First-principles data

r²SCAN predicts that AgPd2Rh3Se8 (R3m) has a DOS(EF) of 0.61 per eV per atom.

r²SCAN predicts that TiPt8Cu2 (No. 12) has a DOS(EF) of 0.78 per eV per atom.

r²SCAN gives SrYAuSi3 (No. 69) a DOS(EF) of 0.41 per eV per atom.

r²SCAN predicts that NbSn (P213) has a DOS(EF) of 0.41 per eV per atom.

r²SCAN gives RbMo3S3 (No. 176) a DOS(EF) of 0.007 per eV per atom.

r²SCAN predicts that YAuSi (Immm) has a DOS(EF) of 0.37 per eV per atom.

r²SCAN gives pyrite copper ditelluride a DOS(EF) of 0.60 per eV per atom.

r²SCAN gives Ba3Ni2Al2 (No. 57) a DOS(EF) of 0.72 per eV per atom.

r²SCAN gives Mg3RhAu2Ga3 (No. 189) a DOS(EF) of 0.33 per eV per atom.

r²SCAN gives Ba2Pd4Zn3Ga (No. 115) a DOS(EF) of 0.47 per eV per atom.

r²SCAN predicts that Sc2Nb4Zn3C3 (No. 15) has a DOS(EF) of 0.47 per eV per atom.

r²SCAN predicts that Ru6ZnAl5 (No. 71) has a DOS(EF) of 0.87 per eV per atom.